{"compound": "α-cristobalite SiO2(101) with 4.9 single silanols per nm²", "system": "reaction O-SiMe3* + SiH2Cl2 → O-SiH2Cl* + SiMe3Cl (inhibitor's displacement; following O-H* + SiMe3(NMe2) → O-SiMe3* + HNMe2; the grafted Si is bonded to one O of the surface), 1.63 nm² cell", "method": "transition-state theory on ωB97M-V//r2SCAN+rVV10 with a CCSD(T) cluster correction", "remark": "not checked against measurements", "log10 of the rate of crossing the barrier in s⁻¹ (from the gas at 1 Torr, per free site, 100 °C)": -28.4, "log10 of the rate of crossing the barrier in s⁻¹ (from the gas at 1 Torr, per free site, 200 °C)": -22.5, "log10 of the rate of crossing the barrier in s⁻¹ (from the gas at 1 Torr, per free site, 300 °C)": -18.7, "log10 of the rate of crossing the barrier in s⁻¹ (from the gas at 1 Torr, per free site, 400 °C)": -16.0, "log10 of the rate constant of crossing the barrier in s⁻¹ (from the adsorbed state, 100 °C)": -22.6, "log10 of the rate constant of crossing the barrier in s⁻¹ (from the adsorbed state, 200 °C)": -15.6}